## monoclinic ZrO2 (space group P21/c), Cl on O's site, on the O site with 3 Zr neighbours at a mean 2.09 Å, net spin 0 μB at charge +3 and 1 μB at charge +2, in a metastable form at charge +2
HSE06 results
remark: it has rearranged away from the named sites; the same atoms are lower as another defect; one charge is never the lowest (negative U); one vibration describes it poorly; such values missed their lab check
effective phonon energy (charge +3, along the +3/+2 configuration coordinate): 39 meV
Huang Rhys factor (charge +2, from the geometry of charge +3): 120
effective phonon energy (charge +2, along the +3/+2 configuration coordinate): 28 meV
emission width at 0 K (electron capture at charge +3): 0.76 eV

## rutile TiO2 (space group P42/mnm), Fe on Ti's site, net spin 4 μB at charge 0 and 5 μB at charge -1
DD-r2SCAN results
remark: depends on the cell's size; such values missed their lab check
effective phonon energy (charge 0, along the 0/-1 configuration coordinate): 37 meV
relaxation energy (charge -1, from the geometry of charge 0): 1.28 eV
Huang Rhys factor (charge -1, from the geometry of charge 0): 29
effective phonon energy (charge -1, along the 0/-1 configuration coordinate): 39 meV
emission width at 0 K (electron capture at charge 0): 0.61 eV